Computed values

## S substituting for Si at the Σ5 (310)[001] symmetric tilt grain boundary in fluorite NiSi2, one solute atom per 0.92 nm²
RPBE results
remark: not checked against measurements; the fracture surfaces are metastable; the cut leaves faces that lie above the crystal's plain ones
Rice-Wang change in work of separation per solute atom, solute left in its as-cleaved position (negative if embrittling): -0.84 eV

## Ta solute atom at the [1-10]-axis Σ3 symmetric tilt CSL boundary on the (111) plane of bcc Mo, 0.69 nm² per solute atom
GGA-PBEsol results
remark: only its sign in r2SCAN was checked against measurements
change in ideal work of separation per segregant atom, Rice-Wang thermodynamic model, segregant at its most favourable site on either fracture surface (negative if embrittling): -0.09 eV

## substitutional S on the Sc site at the Al3Sc(111)/Ru(0001) coincidence interface, one impurity atom per 0.87 nm², near-coincidence match of 3:13 surface cells, in-plane rotation 16.1°, misfit accommodated by straining the ruthenium 2.7% and 2.7%
r²SCAN results
remark: this method missed its lab check; an idealized interface, with no sites tried inside the Ru; the conductor would break within itself first
Rice-Wang strengthening energy per solute atom (positive = strengthening, negative = embrittling), solute remaining on the Al3Sc surface: -0.81 eV
solute effect on work of separation, ΔW_sep per unit area, solute on the Al3Sc cleavage surface: -0.15 J/m²

## substitutional Ta on the Al site at the Σ3 (111)[1-10] symmetric tilt grain boundary of CsCl-type RhAl, 0.61 nm² per solute atom
GGA-PBEsol results
remark: not checked against measurements; the fracture surfaces are metastable
change in ideal work of separation per segregant atom, Rice-Wang thermodynamic model, segregant at its most favourable site on either fracture surface (negative if embrittling): -0.92 eV